DFT results

Si [Fd-3m], sheared along [1-10] on (110), cell otherwise free to relax
functional: RPBE
true shear stress τ at γ = 21%: 7.97 GPa
true shear stress τ at γ = 24.5%: 8.47 GPa
true shear stress τ at γ = 28%: 8.71 GPa
true shear stress τ at γ = 31.5%: 8.79 GPa
true shear stress τ at γ = 35%: 8.64 GPa
true shear stress τ at γ = 38.5%: 8.32 GPa